Calculated properties

Within PBEsol on r²SCAN geometries, one impact of a neutral 35 eV Ar atom on bare Cu(111) (incident along the normal, aimed at a point 0.1 Å from the highest Cu atom, on a line that passes 0.10 Å from Cu at the top and 1.36 Å from Cu 2.1 Å below the top, slab at 0 K, at the moment of the greatest force on the projectile) (remark: not checked against measurements; one trajectory, not a mean) is found to have an E_pot − E_pot(slab at rest, projectile at ∞) of 22.01 eV.
Within PBEsol on r²SCAN geometries, one impact of a neutral 5 eV Ar atom on graphite(0001) surface (incidence angle 45° from the surface normal, impact parameters 1.26 and 0.43 Å to two top-layer C atoms, slab at 0 K, at peak force on the projectile) (remark: not checked against measurements; one trajectory, not a mean) is found to have an E_pot − E_pot(slab at rest, projectile at ∞) of 1.56 eV.
One impact of a neutral 50 eV Ar atom on a-SiO2 surface model carrying 1.4 free OH per square nanometre (incident at 30° from the normal, on a line that passes 1.84 Å from O 1.0 Å below the top and 1.53 Å from O 2.8 Å below the top, slab at 0 K, at the moment of the greatest force on the projectile) was studied in PBEsol on r²SCAN geometries (remark: not checked against measurements; one trajectory, not a mean; a learned potential made the glass), where its E_pot − E_pot(slab at rest, projectile at ∞) equals 18.14 eV.
One impact of a neutral 35 eV Ar atom on bare monoclinic HfO2(-111) slab (incident along the normal, aimed at a point 0.1 Å from the highest atom, which is O, on a line that passes 0.10 Å from O at the top and 1.82 Å from Hf 0.9 Å below the top, slab at 0 K, at the moment of the greatest force on the projectile) was studied in RPBE on r²SCAN geometries (remark: not checked against measurements; one trajectory, not a mean), where its E_pot − E_pot(slab at rest, projectile at ∞) equals 15.28 eV.
One impact of a neutral 4 eV Xe atom on uncovered Pt(111) substrate (incidence angle 45° from the surface normal, impact parameters 1.69 and 0.41 Å to two top-layer Pt atoms, slab at 0 K, at peak force on the projectile) was studied in PBEsol on r²SCAN geometries (remark: not checked against measurements; one trajectory, not a mean), where its E_pot − E_pot(slab at rest, projectile at ∞) equals 1.01 eV.
Within DFT-r2SCAN, one impact of a neutral 25 eV Ar atom on F-Si(100)(2×1) with one Si-F bond on each dimer atom (incident along the normal, aimed at a point 0.1 Å from the highest Si atom, on a line that passes 0.59 Å from F 1.5 Å above the top and 0.10 Å from Si at the top, slab at 0 K, at the moment of the greatest force on the projectile) (remark: not checked against measurements; one trajectory, not a mean) is found to have an E_pot − E_pot(slab at rest, projectile at ∞) of 8.53 eV.
Within PBEsol on r²SCAN geometries, one impact of a neutral 50 eV Ar atom on Cl-terminated Si0.5Ge0.5(100)-(2×1) (one Cl per dimer atom) (incident along the normal, aimed at a point 0.1 Å from the middle of the widest gap between the top atoms, on a line that passes 1.85 Å from Ge 1.2 Å below the top and 0.23 Å from Ge 2.5 Å below the top, slab at 0 K, at the moment of the greatest force on the projectile) (remark: not checked against measurements; one trajectory, not a mean) is found to have an E_pot − E_pot(slab at rest, projectile at ∞) of 32.83 eV.
Within PBEsol on r²SCAN geometries, one impact of a neutral 15 eV He atom on uncovered W(100) substrate (incident along the normal, on a line that passes 0.93 Å from W at the top and 1.44 Å from W 1.5 Å below the top, slab at 0 K, at the moment of the greatest force on the projectile) (remark: not checked against measurements; one trajectory, not a mean) is found to have an E_pot − E_pot(slab at rest, projectile at ∞) of 10.18 eV.